We ran MACE-MPA-0 (machine-learned potential) on InB4NAs4 in R3m (+1.2% biaxial strain in the (10-10) plane) and found that its E_strained − E_unstrained is 2.844 meV atom⁻¹ and its average in-plane stress (tensile positive) is 2.620 GPa. We ran PET-OMat-S (machine-learned potential) on InGaZnO4 in R3m (+2% biaxial strain in the (0001) plane, other dimensions held) and found that its E_strained − E_unstrained is 9.929 meV atom⁻¹ and its average in-plane stress (tensile positive) is 6.228 GPa. We ran PBEsol on TaAs in I41md (+0.5% uniaxial strain along [001]) and found that its E_strained − E_unstrained is 0.273 meV atom⁻¹ and its axial stress under uniaxial loading (tensile positive) is 0.921 GPa. We ran PET-MAD-S 1.6 (machine-learned potential) on Hg6ZnS2Se5 in R3m (+3.38% shear strain between [0001] and [1-100]) and found that its E_strained − E_unstrained is 1.289 meV atom⁻¹ and its shear stress τ is 0.434 GPa. When ZnMoN2 in P63/mmc (+1.5% biaxial strain in the (10-10) plane, other dimensions held) is calculated with LDA, the E_strained − E_unstrained is 8.714 meV atom⁻¹ and the average in-plane stress (tensile positive) is 9.341 GPa. We ran PET-OMat-S (machine-learned potential) on YScAu2Ge2 in P3m1 (+1.6% biaxial strain in the (0001) plane, other dimensions held) and found that its E_strained − E_unstrained is 7.868 meV atom⁻¹ and its average in-plane stress (tensile positive) is 3.753 GPa. We ran GAM on chalcopyrite CdGeAs2 (+1.5% uniaxial strain along [110]) and found that its E_strained − E_unstrained is 1.107 meV atom⁻¹ and its axial stress under uniaxial loading (tensile positive) is 0.933 GPa. When Y5InN6 in P2/m (+2.4% biaxial strain in the (010) plane) is calculated with r²SCAN, the E_strained − E_unstrained is 18.02 meV atom⁻¹ and the average in-plane stress (tensile positive) is 8.104 GPa. When cubic perovskite SrSiO3 (-1.5% uniaxial strain along [110]) is calculated with MACE-MPA-0+D3(BJ) (machine-learned potential), the E_strained − E_unstrained is 2.892 meV atom⁻¹ and the axial stress under uniaxial loading (tensile positive) is -6.365 GPa. When SnSi7 in R3 (+3% biaxial strain in the (0001) plane) is calculated with GFN1-xTB (tight binding), the E_strained − E_unstrained is 16.15 meV atom⁻¹ and the average in-plane stress (tensile positive) is 4.066 GPa. When CuAu-type CuInSe2 (+3% biaxial strain in the (001) plane) is calculated with PBEsol, the E_strained − E_unstrained is 7.860 meV atom⁻¹ and the average in-plane stress (tensile positive) is 1.759 GPa. When Ag2Al2SSe3 in C2 (+1.2% uniaxial strain along [100]) is calculated with PBEsol, the E_strained − E_unstrained is 0.461 meV atom⁻¹ and the axial stress under uniaxial loading (tensile positive) is 0.541 GPa. We ran BEEF-vdW on SC16 GaAs (+3% uniaxial strain along [001]) and found that its E_strained − E_unstrained is 5.478 meV atom⁻¹ and its axial stress under uniaxial loading (tensile positive) is 2.714 GPa. When CaIn2SnO6 in R3 (-0.75% biaxial strain in the (10-10) plane) is calculated with LDA, the E_strained − E_unstrained is 0.999 meV atom⁻¹ and the average in-plane stress (tensile positive) is -1.670 GPa. When Ti6Nb2VZn3 in Cmmm (-1.2% biaxial strain in the (001) plane) is calculated with PET-OMat-S (machine-learned potential), the E_strained − E_unstrained is 0.940 meV atom⁻¹ and the average in-plane stress (tensile positive) is -0.825 GPa. When Mn2CoAl in F-43m (+1.5% shear strain between [110] and [001]) is calculated with CHGNet 0.3.0 (machine-learned potential), the E_strained − E_unstrained is 0.597 meV atom⁻¹ and the shear stress τ is 1.112 GPa. When Al6P5As in P-4m2 (+1.6% uniaxial strain along [001], other dimensions held) is calculated with r²SCAN, the E_strained − E_unstrained is 2.208 meV atom⁻¹ and the axial stress under uniaxial loading (tensile positive) is 2.123 GPa. When BiSbO3 in Pna21 (+3% uniaxial strain along [100]) is calculated with r²SCAN, the E_strained − E_unstrained is 3.644 meV atom⁻¹ and the axial stress under uniaxial loading (tensile positive) is 2.242 GPa. We ran Stillinger-Weber (force field) on zinc-blende CdS in F-43m (+0.75% uniaxial strain along [111]) and found that its E_strained − E_unstrained is 0.485 meV atom⁻¹ and its axial stress under uniaxial loading (tensile positive) is 0.833 GPa. When 15R-ZnS in R3m (+1.6% biaxial strain in the (0001) plane, other dimensions held) is calculated with AM05+U, the E_strained − E_unstrained is 5.101 meV atom⁻¹ and the average in-plane stress (tensile positive) is 2.720 GPa. We ran PBE0 on Si2GeSn in Fmm2 (+0.5% uniaxial strain along [001]) (remark: doubtful: the k-mesh, or the interpolation on it, may be too coarse) and found that its E_strained − E_unstrained is 0.181 meV atom⁻¹ and its axial stress under uniaxial loading (tensile positive) is 0.555 GPa. When L12 Fe3Pt (+2.4% biaxial strain in the (110) plane) is calculated with MACE-MPA-0 (machine-learned potential), the E_strained − E_unstrained is 12.77 meV atom⁻¹ and the average in-plane stress (tensile positive) is 6.489 GPa. We ran SevenNet-0 (machine-learned potential) on CoNiCuAl3 in P3m1 (+0.8% biaxial strain in the (11-20) plane) and found that its E_strained − E_unstrained is 0.907 meV atom⁻¹ and its average in-plane stress (tensile positive) is 1.470 GPa. We ran PET-OMat-S (machine-learned potential) on ordered Hf0.5Ti0.5Ge2 in Amm2 (-1.2% biaxial strain in the (001) plane) and found that its E_strained − E_unstrained is 3.082 meV atom⁻¹ and its average in-plane stress (tensile positive) is -2.428 GPa. When Ga2AlN3 in P3m1 (+3% uniaxial strain along [0001], other dimensions held) is calculated with PBEsol, the E_strained − E_unstrained is 11.56 meV atom⁻¹ and the axial stress under uniaxial loading (tensile positive) is 11.53 GPa. When ordered Si0.5Ge0.5 in R-3m (+3% biaxial strain in the (11-20) plane) is calculated with Tersoff (force field), the E_strained − E_unstrained is 21.02 meV atom⁻¹ and the average in-plane stress (tensile positive) is 5.036 GPa. We ran r2SCAN+D3(BJ)-ATM on LaHfNbO6 in P-31c (+0.5% biaxial strain in the (0001) plane) and found that its E_strained − E_unstrained is 0.665 meV atom⁻¹ and its average in-plane stress (tensile positive) is 1.495 GPa. We ran rVV10 on paraguanajuatite (Bi2Se3) (-1.2% uniaxial strain along [11-20]) and found that its E_strained − E_unstrained is 0.790 meV atom⁻¹ and its axial stress under uniaxial loading (tensile positive) is -0.708 GPa. When In5N2PAs2 in R3m (+1.6% biaxial strain in the (0001) plane) is calculated with PET-OMAD-S (machine-learned potential), the E_strained − E_unstrained is 4.497 meV atom⁻¹ and the average in-plane stress (tensile positive) is 1.986 GPa. We ran r²SCAN on Na2LiTlI4 in Cmmm (+0.5% biaxial strain in the (010) plane) and found that its E_strained − E_unstrained is 0.198 meV atom⁻¹ and its average in-plane stress (tensile positive) is 0.180 GPa. We ran MACE-MPA-0 (machine-learned potential) on ZrCo2P2 in P-3m1 (+3% uniaxial strain along [11-20]) and found that its E_strained − E_unstrained is 6.200 meV atom⁻¹ and its axial stress under uniaxial loading (tensile positive) is 4.894 GPa. We ran BEEF-vdW on B20 RuGe in P213 (+1% uniaxial strain along [111]) and found that its E_strained − E_unstrained is 1.138 meV atom⁻¹ and its axial stress under uniaxial loading (tensile positive) is 2.612 GPa.